PBEsol+DMFT gives ScMn2Al5 (I4/mmm) a largest lasting moment of a d shell in the paramagnet of 2.614 μB and a largest instantaneous moment of a d shell of 3.007 μB. PBEsol+DMFT gives B2Fe5Ga (I4/mcm, No. 140) a largest lasting moment of a d shell in the paramagnet of 1.137 μB, a largest instantaneous moment of a d shell of 2.015 μB and a mass enhancement of the quasiparticles of 2.630.